DFT results

- C6Cl2N2S4 in P21/c, pressure: 4 GPa: r²SCAN+D3(BJ) first-shell S bond distance (max.) 1.722 Å, volumetric change -15.01 %
- W2ReS4Se2 in Cm, pressure: 2 GPa: r²SCAN+D3(BJ) first-shell S bond distance (max.) 2.407 Å, volumetric change -3.908 %
- C6H4Br2O2S in Pc, (001) plane strained biaxially by +2%: r²SCAN+D3(BJ) first-shell S bond distance (max.) 1.724 Å, lattice strain perpendicular to the (001) planes -0.805 %
- Ge4SSe2Te in P2/m, pressure: 6 GPa: r²SCAN first-shell S bond distance (max.) 2.713 Å, volumetric change -8.152 %
- Pb5SnS6 in P2/m, pressure: 1.5 GPa: r²SCAN first-shell S bond distance (max.) 2.982 Å, volumetric change -2.439 %
- Mn2TiS4 in Cm, -1.6% biaxial strain in the (001) plane: r²SCAN first-shell S bond distance (max.) 2.619 Å, lattice strain perpendicular to the (001) planes 1.138 %
- In2BiS4 in Imma: r²SCAN first-shell S bond distance (max.) 2.831 Å
- C6H4S4 in P21/c, pressure: 3 GPa: r²SCAN+D3(BJ) first-shell S bond distance (max.) 1.745 Å, volumetric change -13.34 %
- Mo4SSe3Te4 in Cm, pressure: 2 GPa: r²SCAN+rVV10 first-shell S bond distance (max.) 2.427 Å, volumetric change -4.418 %
- ZnCdHg4S2Se4 in Cm, (100) plane strained biaxially by +4.5%: r²SCAN first-shell S bond distance (max.) 2.638 Å, lattice strain perpendicular to the (100) planes -4.722 %
- SbS2 in C2/m, (001) plane strained biaxially by +1.5%: r²SCAN+D3(BJ) first-shell S bond distance (max.) 2.755 Å, lattice strain perpendicular to the (001) planes -1.943 %
- SiS in Cmc21, +2.25% uniaxial strain parallel to [100]: rVV10 first-shell S bond distance (max.) 2.195 Å, mean transverse strain ε_trans -0.689 %
- C12H4I4Se2S4 in P-1, pressure: 6 GPa: r²SCAN+rVV10 first-shell S bond distance (max.) 1.711 Å, volumetric change -17.16 %
- C6Al2Cl10N2S4 in P-1, +2% uniaxial strain along [001]: HSE06+D3 first-shell S bond distance (max.) 1.704 Å
- Cs4Tl4Te4SeS in P-1, (001) plane strained biaxially by -2.25%: r²SCAN first-shell S bond distance (max.) 2.629 Å, lattice strain perpendicular to the (001) planes 2.305 %
- WS3 in Pbcn, pressure: 1 GPa: rev-vdW-DF2 first-shell S bond distance (max.) 2.337 Å, volumetric change -3.931 %
- C2N2S3 in Pnma, pressure: 4 GPa: HSE06+D3 first-shell S bond distance (max.) 2.039 Å, volumetric change -21.51 %
- SO2 in Aea2, pressure: 1 GPa: HSE06+D3 first-shell S bond distance (max.) 1.423 Å, volumetric change -9.944 %
- Li2HgGeS2Se2 in Fmm2, -1% biaxial strain in the (001) plane: HSE first-shell S bond distance (max.) 2.604 Å, lattice strain perpendicular to the (001) planes 1.212 %
- Hf3SSe3Te2 in Cm, (100) plane strained biaxially by -1.6%: r²SCAN+D3(BJ) first-shell S bond distance (max.) 2.526 Å, lattice strain perpendicular to the (100) planes 1.486 %
- PdS2 in Pnnm, (100) plane strained biaxially by +1.2%: r²SCAN first-shell S bond distance (max.) 2.023 Å, lattice strain perpendicular to the (100) planes -1.371 %
- Cd4Cu2S5O in C2/m, at 7.5 GPa: GGA-PBEsol first-shell S bond distance (max.) 2.249 Å, volumetric change -7.893 %
- Sr10N4SeS3 in P1: HSE first-shell S bond distance (max.) 3.181 Å
- ZrSn2S4Se2 in C2/m, +1.5% biaxial strain in the (001) plane: HSE06+D3 first-shell S bond distance (max.) 2.608 Å, lattice strain perpendicular to the (001) planes -0.950 %